Sc3PTe [P21/m], (010) surface, 7.8 Å film
functional: r²SCAN+SOC
work function: 3.42 eV

(0001) CrRh<sub>2</sub> surface [P6<sub>3</sub>/mmc], film 12.7 angstroms in thickness
functional: r²SCAN
surface energy: 1.49 J/m²